Q: What does RPBE give for pseudomorphic Re on Cu(110) (remark: the same calculation in r2SCAN+rVV10 missed its lab check on wetting)?
A: The layer 1 addition energy per atom, relative to the equilibrium bulk metal (negative: wets) is 2.22 eV, the layer-resolved formation energy per atom, ML 2, relative to unstrained bulk metal is -0.41 eV, the layer-resolved formation energy per atom, ML 3, relative to unstrained bulk metal is 0.56 eV, the Δγ = (EML/sub − E_sub − N E_bulk)/A is 3.73 J m⁻², the binding energy per atom of the first monolayer relative to free atoms (positive = bound) is 4.82 eV and the energy per film atom to move the first monolayer from on top of the substrate to just below its top layer is -0.95 eV.

Q: What does DFT (PBEsol) give for a coherently strained Ta film on bare TaC(100) (remark: the same calculation in r2SCAN+rVV10 missed its lab check on wetting)?
A: The layer 1 addition energy per atom, relative to the equilibrium bulk metal (negative: wets) is 0.78 eV, the layer-resolved formation energy per atom, ML 2, relative to unstrained bulk metal is 0.00 eV, the layer-resolved formation energy per atom, ML 3, relative to unstrained bulk metal is -0.29 eV, the Δγ = (EML/sub − E_sub − N E_bulk)/A is 1.26 J m⁻² and the binding energy per atom of the first monolayer relative to free atoms (positive = bound) is 8.15 eV.